| Compound | System | Functional | Remark | Result |
|---|---|---|---|---|
| the reaction CH3CH(CH3)O* → CH3C(CH3)O* + H* on Ru(0001) | - | rev-vdW-DF2 | this method missed its lab check | energy barrier for the surface reaction from the adsorbed initial state 0.77 eV |
| the reaction Mo((CH3)3CN)2(N(CH3)2)2* → Mo(CH3C(CH2)(CH3)N)((CH3)3CN)(N(CH3)2)2* + H* on Mo(110) precovered with 9.1 H per nm² | 1.75 nm² cell | r2SCAN+rVV10//rev-vdW-DF2 | the same calculation in rev-vdW-DF2 missed its lab check on clean surfaces' barriers | energy barrier for the surface reaction from the adsorbed initial state 0.99 eV; energy of the activated complex relative to the reactant in the gas phase -3.81 eV; difference in gas-referenced transition-state energy between the covered and clean surfaces (covered − clean) 0.67 eV |